Calculated properties

CuIrSrZn (R3m, #160), under uniaxial strain of -1.5% in the [11̄00] direction, other dimensions fixed by DFT (PBEsol) -> lowest optical phonon frequency at Γ (imaginary shown as negative) 65.64 cm-1
TiW₄ (I4/m, #87) by MACE-MPA-0 (machine-learned potential) (remark: without LO-TO splitting) -> highest phonon wavenumber at q = 0 (without LO–TO splitting) 280 cm-1
Pd₂Sc (Fddd, #70) by r2SCAN+rVV10 (remark: doubtful: it includes the strain energy of another functional's geometry) -> heat of formation -0.86 eV/atom
Re₃S₅Te₃Ti (P3m1, #156) by r2SCAN+D3(BJ) (remark: without LO-TO splitting) -> highest phonon wavenumber at q = 0 (without LO–TO splitting) 413 cm-1
AuHfNbTa (F4̄3m, #216) by OFR2 -> density of states N(E) averaged over approximately EF ± 0.2 eV 0.859 states/eV per atom, average vF 3.301 10⁵ m/s
AuGaMgY (F4̄3m, #216), uniaxial strain ∥ [110]: +1% by TM (remark: doubtful: the cell may not be fully relaxed) -> E(ε) − E(0) 0.715 meV/atom, uniaxial stress σ (positive in tension) 1.139 GPa
Al₂As₃Ga (I4̄m2, #119), under uniaxial strain of +2% in the [001] direction, other dimensions fixed by GLLB-SC -> calculated band gap 2.07 eV
NaO₃Os (R3̄c, #167) by PBEsol+SOC -> total magnetic moment per atom 0.00 Bohr magnetons per atom